DFT results

Task: estimate the LDA result for CsRbHfCl4Br2 (space group I-4m2, tetragonal) (remark: doubtful: the cell and its end members may not have kept one structure).
Answer: mixing enthalpy with respect to I4/mmm Rb2HfCl4Br2 and I4/mmm Cs2HfCl4Br2 2.059 meV atom⁻¹